Simulation summary

At the GGA-PBEsol level, the band of the Si-O stretch of O bonded to Hf and Si (mixed with the symmetric Hf-O stretch of O bonded to Hf and Si; the higher in wavenumber of 2 such; one mode per cell) at the reacting site after the step O-H* + O-HfBr3* → (O)2HfBr2* + HBr (earlier: HfBr4 binds at O-H and loses Br as HBr) on amorphous SiO2 with 4.1 OH per nm² (1.5 nm² cell) (remark: not checked against measurements; one small patch, and a learned potential made the glass; the product may have lower forms) shows an infrared intensity (per cell, field normal to the surface) of 370 km/mol.